## MgLu2TiO6 (P21/c), neutral Li interstitial, 40-atom cell, from the pure elements
PET-OMat-S (machine-learned potential) results
formation energy: 0.52 eV

## ScAu3 (Pmmn), (100) surface, 4.8 Å film
HSE06 results
remark: doubtful
work function: 4.34 eV

## Y<sub>2</sub>FeCo<sub>3</sub> (P6<sub>3</sub>/mmc), (10-10) face, film 13.2 angstroms in thickness
HISS results
remark: doubtful: the cells may be in different spin or electronic states, so their differences needn't come from the stated change
density of states within about 0.2 eV of the Fermi level: 0.340 states/eV per atom
spin polarisation near the Fermi level: 18.70 %
largest spin moment on one atom: 3.000 μB

## Ti4C2SSe (P-6m2), (11-20) surface, 4.8 Å film
r2SCAN+D3(BJ)-ATM results
surface energy: 2.40 J/m2

## Zr6PtIn (Pm-3), neutral Pt vacancy, 32-atom cell, from the pure elements
HSE06 results
remark: doubtful: it includes the strain energy of another functional's geometry
formation energy: 5.49 eV

## Ca<sub>3</sub>V<sub>2</sub>O<sub>8</sub> (C2/m), vanadium-site Ge, site fraction 1/8
r2SCAN results
calculated widest gap near the Fermi level: 3.251 eV
calculated gap between filled and empty levels: 0.601 eV
measured: undoped Ca3V2O8 (R3c): optical gap = 3.5 eV (fundamental absorption boundary, optical absorption)

## Pt<sub>2</sub>Pd<sub>2</sub>Sn, (100)-oriented film, film thickness ca. 9 Å, Miller indices {100} in the underlying tetragonal lattice, Co substitution at the outermost Pd positions
PBEsol results
work function: 4.70 eV

## W3Au (Fm-3m)
r2SCAN results
volume: 16.4 Å³/atom

## Sc<sub>2</sub>HfTaC<sub>4</sub> (P2/m), neutral antisite Sc on the Hf sublattice, simulation box of 32 atoms
PBEsol results
density of states within about 0.4 eV of the Fermi level: 0.356 states/eV per atom

## Ta2ReS5Se (Cm, no. 8), neutral missing Ta atom, 36-atom supercell
optB88-vdW results
density of states within about 0.4 eV of the Fermi level: 0.460 states/eV per atom

## La<sub>2</sub>AuZn<sub>4</sub>Al<sub>3</sub> (P-4m2), Al-site Si (5-fold site), site fraction 1/12
PBEsol results
density of states within about 0.4 eV of the Fermi level: 0.465 states/eV per atom

## Sc<sub>2</sub>GaAlO<sub>6</sub> (R-3)
PBEsol results
mean electron effective mass: 1.82 m_e

## Sc3P2 (Pnma), (010) surface, 3.7 Å film
r2SCAN+D3(BJ)-ATM results
density of states within about 0.2 eV of the Fermi level: 1.383 states/eV per atom

## Sc<sub>6</sub>Bi<sub>3</sub>Te<sub>2</sub>S (C2/m)
r2SCAN results
density of states within about 0.4 eV of the Fermi level: 0.527 states/eV per atom
shear modulus (Hill average): 39.61 GPa
Young's modulus (Hill average): 99.51 GPa
energy of mixing from Sc2BiTe and Sc2BiS in the R-3m structure: 16.83 meV/atom
Poisson's ratio (Hill average): 0.256
longitudinal speed of sound in a polycrystal: 4.283 km/s

## Au<sub>6</sub>In<sub>2</sub>BiSb<sub>3</sub> (Pm)
optB88-vdW results
remark: doubtful: it includes the strain energy of another functional's geometry
formation energy: 0.01 eV/atom

## Hf<sub>2</sub>GaN (P6<sub>3</sub>/mmc), (10-10) face, film 13.8 angstroms in thickness
PBEsol results
calculated band gap: 0.00 eV